First-principles data

binary-encounter-Bethe (BEB) theory on Hartree-Fock orbitals with an ωB97M-V threshold gives gaseous SnCl3(NEt2) (name: trichloro(diethylamido)tin) (remark: not checked against measurements) an electron collisional ionisation rate coefficient in a Maxwellian plasma with kT_e = 2 eV of 4.2e-16 m³/s, an electron collisional ionisation rate coefficient in a Maxwellian plasma with kT_e = 3 eV of 3.8e-15 m³/s, an electron collisional ionisation rate coefficient in a Maxwellian plasma with kT_e = 5 eV of 2.8e-14 m³/s and an electron collisional ionisation rate coefficient in a Maxwellian plasma with kT_e = 10 eV of 1.6e-13 m³/s.
binary-encounter-Bethe (BEB) theory on Hartree-Fock orbitals with an ωB97M-V threshold predicts that gaseous HfCl4(PH3) (name: tetrachloro(phosphine)hafnium) (remark: not checked against measurements; Hartree-Fock's electronic state may differ from DFT's) has an electron collisional ionisation rate coefficient in a Maxwellian plasma with kT_e = 2 eV of 2.9e-16 m³/s, an electron collisional ionisation rate coefficient in a Maxwellian plasma with kT_e = 3 eV of 3.1e-15 m³/s, an electron collisional ionisation rate coefficient in a Maxwellian plasma with kT_e = 5 eV of 2.4e-14 m³/s and an electron collisional ionisation rate coefficient in a Maxwellian plasma with kT_e = 10 eV of 1.3e-13 m³/s.
binary-encounter-Bethe (BEB) theory on Hartree-Fock orbitals with an ωB97M-V threshold gives gaseous ZnCp2 (name: bis(cyclopentadienyl)zinc) (remark: not checked against measurements) an electron collisional ionisation rate coefficient in a Maxwellian plasma with kT_e = 2 eV of 1.4e-15 m³/s, an electron collisional ionisation rate coefficient in a Maxwellian plasma with kT_e = 3 eV of 7.9e-15 m³/s, an electron collisional ionisation rate coefficient in a Maxwellian plasma with kT_e = 5 eV of 4e-14 m³/s and an electron collisional ionisation rate coefficient in a Maxwellian plasma with kT_e = 10 eV of 1.8e-13 m³/s.
binary-encounter-Bethe (BEB) theory on Hartree-Fock orbitals with an ωB97M-V threshold predicts that gaseous AsH2I (name: iodoarsine) (remark: not checked against measurements) has an electron collisional ionisation rate coefficient in a Maxwellian plasma with kT_e = 2 eV of 5.5e-16 m³/s, an electron collisional ionisation rate coefficient in a Maxwellian plasma with kT_e = 3 eV of 3.9e-15 m³/s, an electron collisional ionisation rate coefficient in a Maxwellian plasma with kT_e = 5 eV of 2.1e-14 m³/s and an electron collisional ionisation rate coefficient in a Maxwellian plasma with kT_e = 10 eV of 9.2e-14 m³/s.
binary-encounter-Bethe (BEB) theory on Hartree-Fock orbitals with an ωB97M-V threshold predicts that gaseous PdS (name: palladium monosulfide) (remark: not checked against measurements; Hartree-Fock's electronic state may differ from DFT's) has an electron collisional ionisation rate coefficient in a Maxwellian plasma with kT_e = 2 eV of 5.2e-16 m³/s, an electron collisional ionisation rate coefficient in a Maxwellian plasma with kT_e = 3 eV of 3.4e-15 m³/s, an electron collisional ionisation rate coefficient in a Maxwellian plasma with kT_e = 5 eV of 1.8e-14 m³/s and an electron collisional ionisation rate coefficient in a Maxwellian plasma with kT_e = 10 eV of 7.7e-14 m³/s.
binary-encounter-Bethe (BEB) theory on Hartree-Fock orbitals with an ωB97M-V threshold gives gaseous BHF2 (name: difluoroborane) (remark: not checked against measurements) an electron collisional ionisation rate coefficient in a Maxwellian plasma with kT_e = 2 eV of 8e-18 m³/s, an electron collisional ionisation rate coefficient in a Maxwellian plasma with kT_e = 3 eV of 1.4e-16 m³/s, an electron collisional ionisation rate coefficient in a Maxwellian plasma with kT_e = 5 eV of 1.6e-15 m³/s and an electron collisional ionisation rate coefficient in a Maxwellian plasma with kT_e = 10 eV of 1.4e-14 m³/s.
binary-encounter-Bethe (BEB) theory on Hartree-Fock orbitals with an ωB97M-V threshold predicts that gaseous YCl2(NHMe) (name: dichloro(methylamido)yttrium) (remark: not checked against measurements; Hartree-Fock's electronic state may differ from DFT's) has an electron collisional ionisation rate coefficient in a Maxwellian plasma with kT_e = 2 eV of 4e-16 m³/s, an electron collisional ionisation rate coefficient in a Maxwellian plasma with kT_e = 3 eV of 3.3e-15 m³/s, an electron collisional ionisation rate coefficient in a Maxwellian plasma with kT_e = 5 eV of 2.2e-14 m³/s and an electron collisional ionisation rate coefficient in a Maxwellian plasma with kT_e = 10 eV of 1.1e-13 m³/s.
binary-encounter-Bethe (BEB) theory on Hartree-Fock orbitals with an ωB97M-V threshold predicts that gaseous ZrF4(C2H4) (name: (ethylene)tetrafluorozirconium) (remark: not checked against measurements; Hartree-Fock's electronic state may differ from DFT's) has an electron collisional ionisation rate coefficient in a Maxwellian plasma with kT_e = 2 eV of 5.6e-17 m³/s, an electron collisional ionisation rate coefficient in a Maxwellian plasma with kT_e = 3 eV of 6.8e-16 m³/s, an electron collisional ionisation rate coefficient in a Maxwellian plasma with kT_e = 5 eV of 6.7e-15 m³/s and an electron collisional ionisation rate coefficient in a Maxwellian plasma with kT_e = 10 eV of 5e-14 m³/s.
binary-encounter-Bethe (BEB) theory on Hartree-Fock orbitals with an ωB97M-V threshold predicts that gaseous MoCpMe2 (name: (cyclopentadienyl)dimethylmolybdenum) (remark: not checked against measurements; Hartree-Fock's electronic state may differ from DFT's; a ground state's spin is unsure) has an electron collisional ionisation rate coefficient in a Maxwellian plasma with kT_e = 2 eV of 1e-15 m³/s, an electron collisional ionisation rate coefficient in a Maxwellian plasma with kT_e = 3 eV of 6.3e-15 m³/s, an electron collisional ionisation rate coefficient in a Maxwellian plasma with kT_e = 5 eV of 3.5e-14 m³/s and an electron collisional ionisation rate coefficient in a Maxwellian plasma with kT_e = 10 eV of 1.6e-13 m³/s.
binary-encounter-Bethe (BEB) theory on Hartree-Fock orbitals with an ωB97M-V threshold predicts that gaseous AlH(NiPr2) (name: (diisopropylamido)hydridoaluminium) (remark: not checked against measurements) has an electron collisional ionisation rate coefficient in a Maxwellian plasma with kT_e = 2 eV of 1e-15 m³/s, an electron collisional ionisation rate coefficient in a Maxwellian plasma with kT_e = 3 eV of 5.8e-15 m³/s, an electron collisional ionisation rate coefficient in a Maxwellian plasma with kT_e = 5 eV of 3.2e-14 m³/s and an electron collisional ionisation rate coefficient in a Maxwellian plasma with kT_e = 10 eV of 1.5e-13 m³/s.
binary-encounter-Bethe (BEB) theory on Hartree-Fock orbitals with an ωB97M-V threshold predicts that gaseous IrOI (name: iodooxoiridium) (remark: not checked against measurements; its ionization threshold is unsure; Hartree-Fock's electronic state may differ from DFT's; a ground state's spin is unsure; spin-contaminated) has an electron collisional ionisation rate coefficient in a Maxwellian plasma with kT_e = 2 eV of 3.8e-16 m³/s, an electron collisional ionisation rate coefficient in a Maxwellian plasma with kT_e = 3 eV of 2.9e-15 m³/s, an electron collisional ionisation rate coefficient in a Maxwellian plasma with kT_e = 5 eV of 1.8e-14 m³/s and an electron collisional ionisation rate coefficient in a Maxwellian plasma with kT_e = 10 eV of 8.4e-14 m³/s.
binary-encounter-Bethe (BEB) theory on Hartree-Fock orbitals with an ωB97M-V threshold predicts that gaseous [LiI]2 (name: lithium iodide dimer) (remark: not checked against measurements) has an electron collisional ionisation rate coefficient in a Maxwellian plasma with kT_e = 2 eV of 1.1e-15 m³/s, an electron collisional ionisation rate coefficient in a Maxwellian plasma with kT_e = 3 eV of 7.2e-15 m³/s, an electron collisional ionisation rate coefficient in a Maxwellian plasma with kT_e = 5 eV of 3.7e-14 m³/s and an electron collisional ionisation rate coefficient in a Maxwellian plasma with kT_e = 10 eV of 1.5e-13 m³/s.
binary-encounter-Bethe (BEB) theory on Hartree-Fock orbitals with an ωB97M-V threshold predicts that gaseous Pd(allyl) (name: (allyl)palladium) (remark: not checked against measurements; Hartree-Fock's electronic state may differ from DFT's) has an electron collisional ionisation rate coefficient in a Maxwellian plasma with kT_e = 2 eV of 9.5e-16 m³/s, an electron collisional ionisation rate coefficient in a Maxwellian plasma with kT_e = 3 eV of 5.1e-15 m³/s, an electron collisional ionisation rate coefficient in a Maxwellian plasma with kT_e = 5 eV of 2.5e-14 m³/s and an electron collisional ionisation rate coefficient in a Maxwellian plasma with kT_e = 10 eV of 1.1e-13 m³/s.
binary-encounter-Bethe (BEB) theory on Hartree-Fock orbitals with an ωB97M-V threshold predicts that gaseous NF2 (name: nitrogen difluoride) (remark: not checked against measurements) has an electron collisional ionisation rate coefficient in a Maxwellian plasma with kT_e = 2 eV of 1.1e-17 m³/s, an electron collisional ionisation rate coefficient in a Maxwellian plasma with kT_e = 3 eV of 1.4e-16 m³/s, an electron collisional ionisation rate coefficient in a Maxwellian plasma with kT_e = 5 eV of 1.5e-15 m³/s and an electron collisional ionisation rate coefficient in a Maxwellian plasma with kT_e = 10 eV of 1.2e-14 m³/s.
binary-encounter-Bethe (BEB) theory on Hartree-Fock orbitals with an ωB97M-V threshold predicts that gaseous OsO2Cl (name: chlorodioxoosmium) (remark: not checked against measurements; Hartree-Fock's electronic state may differ from DFT's) has an electron collisional ionisation rate coefficient in a Maxwellian plasma with kT_e = 2 eV of 9.9e-17 m³/s, an electron collisional ionisation rate coefficient in a Maxwellian plasma with kT_e = 3 eV of 1e-15 m³/s, an electron collisional ionisation rate coefficient in a Maxwellian plasma with kT_e = 5 eV of 8.5e-15 m³/s and an electron collisional ionisation rate coefficient in a Maxwellian plasma with kT_e = 10 eV of 5.3e-14 m³/s.
binary-encounter-Bethe (BEB) theory on Hartree-Fock orbitals with an ωB97M-V threshold gives gaseous AuMe(PH3) (name: methyl(phosphine)gold) (remark: not checked against measurements; Hartree-Fock's electronic state may differ from DFT's) an electron collisional ionisation rate coefficient in a Maxwellian plasma with kT_e = 2 eV of 4.7e-16 m³/s, an electron collisional ionisation rate coefficient in a Maxwellian plasma with kT_e = 3 eV of 3.4e-15 m³/s, an electron collisional ionisation rate coefficient in a Maxwellian plasma with kT_e = 5 eV of 2e-14 m³/s and an electron collisional ionisation rate coefficient in a Maxwellian plasma with kT_e = 10 eV of 1e-13 m³/s.
binary-encounter-Bethe (BEB) theory on Hartree-Fock orbitals with an ωB97M-V threshold predicts that gaseous BH2I (name: iodoborane) (remark: not checked against measurements) has an electron collisional ionisation rate coefficient in a Maxwellian plasma with kT_e = 2 eV of 3.4e-16 m³/s, an electron collisional ionisation rate coefficient in a Maxwellian plasma with kT_e = 3 eV of 2.5e-15 m³/s, an electron collisional ionisation rate coefficient in a Maxwellian plasma with kT_e = 5 eV of 1.5e-14 m³/s and an electron collisional ionisation rate coefficient in a Maxwellian plasma with kT_e = 10 eV of 6.7e-14 m³/s.
binary-encounter-Bethe (BEB) theory on Hartree-Fock orbitals with an ωB97M-V threshold gives gaseous Hf(NH2)2 (name: diamidohafnium) (remark: not checked against measurements; Hartree-Fock's electronic state may differ from DFT's; the spin-orbit correction may lower a closed shell slightly too much) an electron collisional ionisation rate coefficient in a Maxwellian plasma with kT_e = 2 eV of 1.9e-15 m³/s, an electron collisional ionisation rate coefficient in a Maxwellian plasma with kT_e = 3 eV of 8.1e-15 m³/s, an electron collisional ionisation rate coefficient in a Maxwellian plasma with kT_e = 5 eV of 3.1e-14 m³/s and an electron collisional ionisation rate coefficient in a Maxwellian plasma with kT_e = 10 eV of 1.1e-13 m³/s.
binary-encounter-Bethe (BEB) theory on Hartree-Fock orbitals with an ωB97M-V threshold gives gaseous GaH2F (name: fluorodihydridogallium) (remark: not checked against measurements) an electron collisional ionisation rate coefficient in a Maxwellian plasma with kT_e = 2 eV of 4.8e-17 m³/s, an electron collisional ionisation rate coefficient in a Maxwellian plasma with kT_e = 3 eV of 5.2e-16 m³/s, an electron collisional ionisation rate coefficient in a Maxwellian plasma with kT_e = 5 eV of 4.2e-15 m³/s and an electron collisional ionisation rate coefficient in a Maxwellian plasma with kT_e = 10 eV of 2.5e-14 m³/s.
binary-encounter-Bethe (BEB) theory on Hartree-Fock orbitals with an ωB97M-V threshold gives gaseous MoO2Cl(OiPr) (name: chloro(isopropoxo)dioxomolybdenum) (remark: not checked against measurements; Hartree-Fock's electronic state may differ from DFT's) an electron collisional ionisation rate coefficient in a Maxwellian plasma with kT_e = 2 eV of 1.3e-16 m³/s, an electron collisional ionisation rate coefficient in a Maxwellian plasma with kT_e = 3 eV of 1.6e-15 m³/s, an electron collisional ionisation rate coefficient in a Maxwellian plasma with kT_e = 5 eV of 1.4e-14 m³/s and an electron collisional ionisation rate coefficient in a Maxwellian plasma with kT_e = 10 eV of 9.4e-14 m³/s.
binary-encounter-Bethe (BEB) theory on Hartree-Fock orbitals with an ωB97M-V threshold predicts that gaseous CH3CHFCH3 (name: 2-fluoropropane) (remark: not checked against measurements; its ionization threshold is unsure) has an electron collisional ionisation rate coefficient in a Maxwellian plasma with kT_e = 2 eV of 6.1e-17 m³/s, an electron collisional ionisation rate coefficient in a Maxwellian plasma with kT_e = 3 eV of 7.5e-16 m³/s, an electron collisional ionisation rate coefficient in a Maxwellian plasma with kT_e = 5 eV of 6.8e-15 m³/s and an electron collisional ionisation rate coefficient in a Maxwellian plasma with kT_e = 10 eV of 4.6e-14 m³/s.
binary-encounter-Bethe (BEB) theory on Hartree-Fock orbitals with an ωB97M-V threshold predicts that gaseous GaH(OH2) (name: aquahydridogallium) (remark: not checked against measurements) has an electron collisional ionisation rate coefficient in a Maxwellian plasma with kT_e = 2 eV of 7.9e-16 m³/s, an electron collisional ionisation rate coefficient in a Maxwellian plasma with kT_e = 3 eV of 3.9e-15 m³/s, an electron collisional ionisation rate coefficient in a Maxwellian plasma with kT_e = 5 eV of 1.6e-14 m³/s and an electron collisional ionisation rate coefficient in a Maxwellian plasma with kT_e = 10 eV of 6.1e-14 m³/s.
binary-encounter-Bethe (BEB) theory on Hartree-Fock orbitals with an ωB97M-V threshold predicts that gaseous Zn(NHMe) (name: (methylamido)zinc) (remark: not checked against measurements; its ionization threshold is unsure) has an electron collisional ionisation rate coefficient in a Maxwellian plasma with kT_e = 2 eV of 5.3e-16 m³/s, an electron collisional ionisation rate coefficient in a Maxwellian plasma with kT_e = 3 eV of 3.1e-15 m³/s, an electron collisional ionisation rate coefficient in a Maxwellian plasma with kT_e = 5 eV of 1.5e-14 m³/s and an electron collisional ionisation rate coefficient in a Maxwellian plasma with kT_e = 10 eV of 6.6e-14 m³/s.
binary-encounter-Bethe (BEB) theory on Hartree-Fock orbitals with an ωB97M-V threshold gives gaseous MoCp2F (name: bis(cyclopentadienyl)fluoromolybdenum) (remark: not checked against measurements; its ionization threshold is unsure; Hartree-Fock's electronic state may differ from DFT's) an electron collisional ionisation rate coefficient in a Maxwellian plasma with kT_e = 2 eV of 1.4e-15 m³/s, an electron collisional ionisation rate coefficient in a Maxwellian plasma with kT_e = 3 eV of 8e-15 m³/s, an electron collisional ionisation rate coefficient in a Maxwellian plasma with kT_e = 5 eV of 4.1e-14 m³/s and an electron collisional ionisation rate coefficient in a Maxwellian plasma with kT_e = 10 eV of 1.9e-13 m³/s.